Simulation summary

compound & symmetry & method & shear modulus [GPa] & Young's modulus [GPa] \\
\hline
AlTi₂O₅ & C2/m, monoclinic & r2SCAN & 73 & 195 \\